Simulation summary

* MgSnF6 (space group R-3), Si substituting for Sn, 1 in 4: GGA-PBEsol substitutional energy -3.24 eV
* triclinic P$_2$S$_7$ (space group P$\bar{1}$, #2), neutral S vacancy (VS) (site 1 of 7), simulation box of 36 atoms: TM calculated largest energy gap near the Fermi level 1.871 eV, calculated HOMO-LUMO energy gap ΔE$_{HL}$ 1.871 eV